compound; space group; method; remark; formation energy [eV per atom]
WRe3Te2S2Se4; Pm; LDA; doubtful: it includes the strain energy of another functional's geometry; -0.23
Al6O; R-3m; MACE-MPA-0 (machine-learned potential); -; -0.45